r²SCAN gives Sr3NiRhO6 (R-3c) an E$_{form}$ of -2.17 eV per atom.